DFT results

formula	space group	theory	result
GeMg2N4Si(001)	Pc, monoclinic	r2SCAN	surface energy 2.02 J/m2
Mo2NbRe	Immm, orthorhombic	r2SCAN	volume 15.9 Å³/atom
B5Ir11Zn6(011)	Pmm2, orthorhombic	r2SCAN	surface energy 1.97 J/m2
InIrO4	Cmmm	r2SCAN	mean surface energy of the equilibrium shape 1.17 J/m²; share of the equilibrium shape on its main form of face 41 %; flatness of the equilibrium shape 1.75; elongation of the equilibrium shape 1.07; sphericity of the equilibrium shape 0.86; formation energy of a 5 nm particle -1.099 eV per atom
B2CaMnO5	P21/c, monoclinic	r²SCAN+U	largest atomic moment 4.25 μB; magnetisation 0.00 T; lead of parallel spins over the best other order -21 meV per magnetic atom
BiCoO5P	P21/c, monoclinic	r²SCAN+U	net magnetic moment 0.00 μB/atom
As2FeV(10-1)	P21/m, monoclinic	r2SCAN	work function 4.79 eV
AlCuZr4	I422, tetragonal	r2SCAN	net magnetic moment 0.00 μB/atom